Calculated properties

## Ag$_2$ScO$_4$ in No. 88, biaxial ε$_∥$ = -1%, (001) plane
GGA-PBEsol results
energy relative to the unstrained cell: 2.135 meV/atom
mean in-plane stress, positive in tension: -2.753 GPa

## ordered Rb$_{0.5}$Li$_{1.5}$S in No. 12, biaxial ε$_∥$ = +1.5%, (100) plane
DFT-LDA results
energy relative to the unstrained cell: 1.544 meV/atom
mean in-plane stress, positive in tension: 0.817 GPa

## C$_6$H$_3$I$_2$NSe$_3$ in No. 2, +1.5% [010] uniaxial strain
r2SCAN+D3(BJ) results
energy relative to the unstrained cell: 0.112 meV/atom
uniaxial stress, positive in tension: 0.132 GPa

## L12 Pd$_3$Ti, (111) in-plane biaxial strain of -3%, no out-of-plane cell relaxation
MEAM (force field) results
energy relative to the unstrained cell: 39.16 meV/atom
mean in-plane stress, positive in tension: -15.37 GPa

## NbZnF$_6$ in No. 225, biaxial ε$_∥$ = -0.5%, (001) plane
PET-MAD-S 1.6 (machine-learned potential) results
energy relative to the unstrained cell: 0.501 meV/atom
mean in-plane stress, positive in tension: -1.071 GPa

## PdAu2 in C2/m, -2.4% uniaxial strain along [010]
r2SCAN meta-GGA results
remark: doubtful
energy relative to the unstrained cell: 1.758 meV/atom

## InGa$_2$PAs$_2$ in No. 156, (0001) in-plane biaxial strain of +3%, no out-of-plane cell relaxation
GFN1-xTB (tight binding) results
energy relative to the unstrained cell: 17.97 meV/atom
mean in-plane stress, positive in tension: 3.696 GPa

## GaSnAgF$_6$ in No. 143, biaxial ε$_∥$ = +1.5%, (0001) plane
rev-vdW-DF2 results
energy relative to the unstrained cell: 1.342 meV/atom
mean in-plane stress, positive in tension: 1.360 GPa